Computed values

Ta(NH₃)F₂ adsorbed on the nitrogen-terminated (10-11) face of epsilon-phase TaN was studied in rev-vdW-DF2, where its shortest bond from adsorbate Ta to surface N equals 1.97 Å, its shortest bond from adsorbate Ta to surface Ta equals 2.84 Å, its shortest bond from adsorbate F to surface Ta equals 2.08 Å, its longest Ta-F bond length within the adsorbate equals 2.15 Å, its Ta-N bond length within the adsorbate equals 2.34 Å and its N-H bond length within the adsorbate equals 1.03 Å.